First-principles data

formula  symmetry  case  functional  remark  result
AlB2-type TiB2  P6/mmm  Ga substituting for Ti, 1 in 8  LDA  -  near-Fermi-level density of states (DOS, window half-width ≈ 0.4 eV) 0.148 states/eV per atom
ScHfPd6  P4/mmm  Ni substituting for Pd (next to 4 Hf and 8 Pd), 1 in 24  LDA  doubtful: the average over energy may be far from the value at the Fermi level itself, and can even change the other way  near-Fermi-level density of states (DOS, window half-width ≈ 0.4 eV) 0.385 states/eV per atom
Rh2In2Sn  P4/mbm, tetragonal  Si_Sn, on 1 of 6 sublattice sites  HSE12s  -  near-Fermi-level density of states (DOS, window half-width ≈ 0.4 eV) 0.336 states/eV per atom
Ti2Co6B  Fm-3m  Pt substituting for Co, 1 in 24  r2SCAN  doubtful  near-Fermi-level density of states (DOS, window half-width ≈ 0.4 eV) 0.382 states/eV per atom; spin polarisation of the electronic states near the Fermi level -46.33 %; total spin magnetic moment of the cell 10.77 μ_B; maximum site-projected spin moment 0.867 μ_B
Ti10Ga3As3  P-62m, hexagonal  neutral Ti_i, cell size N_atoms = 48  HSE06  -  near-Fermi-level density of states (DOS, window half-width ≈ 0.4 eV) 0.468 states/eV per atom
Mg5ZnIn2  C2/m, monoclinic  neutral Zn_Mg (next to 8 Mg and 4 Zn), cell size N_atoms = 32  HSE12  -  near-Fermi-level density of states (DOS, window half-width ≈ 0.4 eV) 0.318 states/eV per atom
SrNbO3  I4/mcm  neutral H interstitial, 30-atom cell  HSE06  -  near-Fermi-level density of states (DOS, window half-width ≈ 0.4 eV) 0.199 states/eV per atom
La8RhGe5  I-4  neutral N interstitial, 28-atom cell  PBEsol  -  near-Fermi-level density of states (DOS, window half-width ≈ 0.4 eV) 0.606 states/eV per atom
Hf3Ge2  P4/mbm, tetragonal  W_Ge, on 1 of 12 sublattice sites  PBEsol  -  near-Fermi-level density of states (DOS, window half-width ≈ 0.4 eV) 0.648 states/eV per atom
BaRhIrSn2  I-4m2  K substituting for Ba, 1 in 5  r2SCAN  -  near-Fermi-level density of states (DOS, window half-width ≈ 0.4 eV) 0.364 states/eV per atom
LaPdCuSn2  Cmme, orthorhombic  Co_Pd, on 1 of 6 sublattice sites  SG4  -  near-Fermi-level density of states (DOS, window half-width ≈ 0.4 eV) 0.486 states/eV per atom
LiTiAlGa  Pmm2, orthorhombic  -  r2SCAN-L  -  near-Fermi-level density of states (DOS, window half-width ≈ 0.4 eV) 0.392 states/eV per atom
Ba5Al5Sn  P-6m2, hexagonal  Ga_Al (4-fold site), on 1 of 20 sublattice sites  rMS-RPBEl  -  near-Fermi-level density of states (DOS, window half-width ≈ 0.4 eV) 0.377 states/eV per atom
Rh2PdAl3  P4/mmm, tetragonal  Ni_Pd, on 1 of 4 sublattice sites  PBEsol  -  near-Fermi-level density of states (DOS, window half-width ≈ 0.4 eV) 0.368 states/eV per atom
HfZrPt12Ag2  I4/mmm, tetragonal  -  PBEsol  -  near-Fermi-level density of states (DOS, window half-width ≈ 0.4 eV) 0.787 states/eV per atom; mixing energy relative to HfPt6Ag and ZrPt6Ag in the Cmmm structure 0.087 meV/atom
MnPd8  I4/mmm, tetragonal  neutral V_Pd (next to 2 Mn and 10 Pd), cell size N_atoms = 27  PBEsol  -  near-Fermi-level density of states (DOS, window half-width ≈ 0.4 eV) 1.263 states/eV per atom; spin polarisation of the electronic states near the Fermi level 16.13 %; total spin magnetic moment of the cell 14.39 μ_B; maximum site-projected spin moment 3.907 μ_B